DFT results

Task: estimate the DFT (PBE) result for monoclinic Sn$_3$Ge$_2$Si$_4$C$_3$ (No. 8).
Answer: E$_f$ 0.5 eV per atom

Q: What does HSE06 hybrid DFT give for a freestanding sheet of rhombohedral PbSb$_2$Te$_4$ (No. 166) (N = 2 layers)?
A: The calculated band gap is 0.6 eV.

Q: What does DFT (PBE) give for a hexagonal magnesium sulfide(10$\bar{1}$0) slab (No. 186) (7.0 Å slab)?
A: The mean distance to the closest neighbouring atom is 2.397 Å, the extent of the slab's atomic coordinates along the surface normal is 9.110 Å and the minimum atomic pair distance r$_{min}$ is 2.369 Å.

Task: estimate the DFT-LDA result for a freestanding sheet of monoclinic SnPtSe$_4$ (No. 12) (1 ML) (remark: doubtful).
Answer: average electron effective mass 0.46 mₑ

Task: estimate the r2SCAN meta-GGA result for a neutral B-on-C antisite (next to 1 C and 8 Nb) in Nb6BC3 (C2) (30-atom cell).
Answer: average nearest-neighbor outward relaxation at the defect site -0.015 Å and largest displacement of a host atom 0.351 Å

Q: What does HSE06 hybrid DFT give for a rhombohedral SrMgSeTe(11$\bar{2}$0) slab (No. 160) (8.7 Å slab)?
A: The E$_{vac}$ − E$_{CBM}$ is 2.5 eV.

Q: What does AM05 give for the point defect $\mathrm{v_{Tl}}$ (q = 0) in tetragonal Cr$_2$Tl (No. 139) (in the thallium-rich limit, using a cell of 27 atoms) (remark: doubtful: it includes the strain energy of another functional's geometry)?
A: The energy of formation is 0.8 eV.

Q: What does DFT (PBEsol) give for a tetragonal Mn$_2$CdSi(110) slab (No. 123) (7.7 Å slab)?
A: The specific surface energy is 1.5 J m-2.

Q: What does DFT (PBEsol) give for a rhombohedral GeSiCSn(11$\bar{2}$0) slab (No. 160) (5.7 Å slab) (remark: doubtful: it includes the strain energy of another functional's geometry)?
A: The specific surface energy is 1.2 J m-2.

Q: What does r2SCAN+SOC give for an orthorhombic TaMo$_2$(100) slab (No. 69) (6.3 Å slab)?
A: The E$_{vac}$ − E$_F$ is 3.9 eV.

Task: estimate the PET-OMat-S+D3(BJ) (machine-learned potential) result for triclinic Ga$_5$Sb$_2$P$_2$As (No. 1).
Answer: E$_f$ -0.2 eV per atom

Task: estimate the r2SCAN meta-GGA result for the (11-20) surface of IrAl3 (R-3m) (5.8 Å film).
Answer: calculated band gap 0.0 eV

Q: What does HSE06+D3(BJ) give for a freestanding sheet of trigonal GeSSe (No. 156) (N = 3 layers) (remark: doubtful: the step to a band edge, which was taken from another method's bands, may not hold here)?
A: The E$_{vac}$ − E$_{CBM}$ is 5.4 eV.

Q: What does DFT-LDA give for an orthorhombic NaAlAsI(110) slab (No. 69) (11.7 Å slab)?
A: The VBM depth below vacuum is 4.4 eV.

Task: estimate the DFT-LDA result for the point defect $\mathrm{Sc_{i}}$ (q = 0) in trigonal ScCu$_2$InO$_4$ (No. 164) (32-atom host supercell).
Answer: calculated largest E$_g$ near the Fermi energy 0.225 eV and calculated gap between the highest occupied and lowest unoccupied levels 0.000 eV

Q: What does PET-MAD-S 1.6 (machine-learned potential) give for ScInN2 (R-3m)?
A: The V/N is 12 Å³/atom.